Simulation summary

- TiPt3Si6 (space group P3m1), neutral Si vacancy (site 5 of 6), 30-atom cell, from the pure elements: MS1 (remark: doubtful: it includes the strain energy of another functional's geometry) defect formation enthalpy ΔHf 1.16 eV
- La₂TiIr₄P₃ (space group #115), neutral interstitial Ar atom, 30-atom supercell, elemental reference states: SG4 (remark: doubtful: it includes the strain energy of another functional's geometry) defect formation enthalpy ΔHf 8.10 eV
- NiIn₆Bi₂ (space group #157), neutral Bi interstitial, 27-atom supercell, elemental reference states: SevenNet-0 (machine-learned potential) (remark: doubtful: the cell, or its vacuum, may be too small for this result) defect formation enthalpy ΔHf -0.17 eV
- Cd₃ZnSe₃Te (space group #25), neutral missing Se atom (site 1 of 3), 32-atom supercell, elemental reference states: r²SCAN+rVV10 (remark: doubtful: it includes the strain energy of another functional's geometry) defect formation enthalpy ΔHf 3.25 eV
- La2PtSi2 (space group C2/m), neutral Pt vacancy, 30-atom cell, from the pure elements: HSE06 (remark: doubtful: it includes the strain energy of another functional's geometry) defect formation enthalpy ΔHf 3.18 eV
- LaTa₆Sn₆ (space group #191), neutral missing Ta atom, 26-atom supercell, elemental reference states: r2SCAN defect formation enthalpy ΔHf 2.19 eV
- SrCa2YPt (space group P4/mmm), neutral Y vacancy, 30-atom cell, from the pure elements: HSE06 (remark: doubtful: it includes the strain energy of another functional's geometry) defect formation enthalpy ΔHf 1.51 eV
- Ta₃Ti₂VC₆ (space group #2), neutral interstitial H atom, 24-atom supercell, elemental reference states: r2SCAN defect formation enthalpy ΔHf 1.31 eV
- Ti₄NbMo₃C₄ (space group #160), neutral Nb-on-Ti antisite defect (site 2 of 2), 24-atom supercell, elemental reference states: HSE06 (remark: doubtful: it includes the strain energy of another functional's geometry) defect formation enthalpy ΔHf 0.32 eV
- LiTaCoAl (space group #216), neutral missing Ta atom, 32-atom supercell, elemental reference states: rev-vdW-DF2 defect formation enthalpy ΔHf 2.15 eV
- Pd₂Ni₃GeSi₃ (space group #38), neutral missing Ge atom, 36-atom supercell, elemental reference states: HSE06 (remark: doubtful: it includes the strain energy of another functional's geometry) defect formation enthalpy ΔHf -0.33 eV
- Ga₇P₃AsSb₃ (space group #1), neutral missing P atom (site 1 of 3), 42-atom supercell, elemental reference states: r2SCAN defect formation enthalpy ΔHf 3.40 eV
- TlMnVCl6 (space group P312), neutral Cl vacancy, 27-atom cell, from the pure elements: MACE-MPA-0 (machine-learned potential) defect formation enthalpy ΔHf 2.14 eV
- InPO4 (space group I41/amd), neutral P vacancy, 36-atom cell, from the pure elements: PBEsol defect formation enthalpy ΔHf 11.82 eV
- GaAl₂P₂As (space group #8), neutral Ga interstitial, 36-atom supercell, elemental reference states: r2SCAN defect formation enthalpy ΔHf 3.84 eV
- FrAg₃S₂ (space group #164), neutral Ag interstitial, 36-atom supercell, elemental reference states: r²SCAN+D4 (remark: doubtful: it includes the strain energy of another functional's geometry) defect formation enthalpy ΔHf 1.30 eV
- HfTi3Ni4Si4 (space group P-43m), neutral Ni-on-Si antisite (site 2 of 2), 24-atom cell, from the pure elements: MACE-MPA-0 (machine-learned potential) defect formation enthalpy ΔHf 2.28 eV
- Ta4Ru5Zn (space group P4/mmm), neutral H interstitial, 40-atom cell, from the pure elements: r2SCAN defect formation enthalpy ΔHf 0.51 eV
- Rb₂PbTe₂ (space group #72), neutral missing Te atom, 30-atom supercell, elemental reference states: r²SCAN+rVV10 (remark: doubtful: it includes the strain energy of another functional's geometry) defect formation enthalpy ΔHf 2.41 eV
- Mg₂Pd₅Au₅ (space group #12), neutral Pd-on-Mg antisite defect, 36-atom supercell, elemental reference states: PET-OMat-S (machine-learned potential) defect formation enthalpy ΔHf 1.67 eV
- Sr₃Cr₂O₈ (space group #5), neutral missing Sr atom (10-fold site), 26-atom supercell, elemental reference states: HSE06 (remark: doubtful: it includes the strain energy of another functional's geometry) defect formation enthalpy ΔHf 5.81 eV
- MgCd₂Zn₅O₈ (space group #6), neutral missing Zn atom (site 2 of 5), 32-atom supercell, elemental reference states: PET-OMat-S+D3(BJ) (machine-learned potential) defect formation enthalpy ΔHf 5.35 eV
- Mg₂InAl₃O₈ (space group #12), neutral missing O atom (next to 1 Al), 28-atom supercell, elemental reference states: PBEsol defect formation enthalpy ΔHf 5.20 eV
- Cd3SeTe2 (space group P2), neutral Se-on-Te antisite (site 1 of 3), 24-atom cell, from the pure elements: r²SCAN-L (remark: doubtful: it includes the strain energy of another functional's geometry) defect formation enthalpy ΔHf -0.33 eV
- Ga₂B₄As₃Sb₃ (space group #156), neutral missing Sb atom (site 3 of 3), 36-atom supercell, elemental reference states: PBEsol (remark: doubtful) defect formation enthalpy ΔHf 1.83 eV
- SrMg₂N₂ (space group #99), neutral interstitial Li atom, 30-atom supercell, elemental reference states: revTPSS (remark: doubtful: it includes the strain energy of another functional's geometry) defect formation enthalpy ΔHf 0.89 eV
- Hf₂ZrS₄Te₂ (space group #164), neutral Te-on-S antisite defect (next to 3 Hf), 36-atom supercell, elemental reference states: rVV10 defect formation enthalpy ΔHf 1.61 eV
- Nb₁₄WZn (space group #123), neutral W-on-Nb antisite defect (site 1 of 5), 32-atom supercell, elemental reference states: r2SCAN defect formation enthalpy ΔHf 0.00 eV
- AcHgO₆I (space group #149), neutral interstitial F atom, 27-atom supercell, elemental reference states: PBEsol defect formation enthalpy ΔHf -0.65 eV
- ordered YTe₀.₅Se₀.₅ (space group #194), neutral Te-on-Se antisite defect, 32-atom supercell, elemental reference states: SG4 (remark: doubtful: it includes the strain energy of another functional's geometry) defect formation enthalpy ΔHf 0.96 eV
- MgInBi (space group #216), neutral Bi-on-In antisite defect, 24-atom supercell, elemental reference states: AM05 (remark: doubtful: it includes the strain energy of another functional's geometry) defect formation enthalpy ΔHf 0.50 eV
- MgAl₂Se₄ (space group #82), neutral Al-on-Mg antisite defect, 56-atom supercell, elemental reference states: r²SCAN+D4 (remark: doubtful: it includes the strain energy of another functional's geometry) defect formation enthalpy ΔHf 2.89 eV